First-principles data

We ran DFT (PBE) on substitutional Cd on the Sn site in cubic IrSn2 (Fm-3m) (1 in 16) (remark: doubtful: it includes the strain energy of another functional's geometry) and found that its substitutional energy is 0.40 eV.
We ran r2SCAN meta-GGA on substitutional In on the Sn site (next to 4 Ge) in trigonal Sn2GeSi (P3m1) (1 in 16) and found that its substitutional energy is 0.01 eV.
When substitutional As on the Sn site in trigonal SnSi5 (P3m1) (1 in 4) is calculated with PET-OMat-S (machine-learned potential), the substitutional energy is -0.28 eV.
We ran vdW-DF on substitutional N on the C site in trigonal Si5C (P3m1) (1 in 4) (remark: doubtful: it includes the strain energy of another functional's geometry) and found that its substitutional energy is -0.83 eV.